{"compound": "gaseous thd", "system": "name: the neutral radical of the 2,2,6,6-tetramethyl-3,5-heptanedionato ligand", "method": "ωB97X-D3(BJ)", "net charge on the CH group from Hirshfeld population analysis [e]": 0.08, "Hirshfeld spin population of each CH₃ fragment": 0.00, "lowest Hirshfeld spin population on one C atom that bears no H": 0.00, "highest Hirshfeld spin population on one C atom that bears no H": 0.02, "lowest Hirshfeld spin population on a single O atom": 0.16, "highest Hirshfeld atomic spin density on any O atom": 0.20}